DFT results

r²SCAN+rVV10 run on rhombohedral Pt₃Au₃Te₈ in #166 finished: density of states at the Fermi level = 0.45 per eV per atom
r2SCAN run on NaTl-type LiCd in Fd-3m finished: density of states at the Fermi level = 0.31 per eV per atom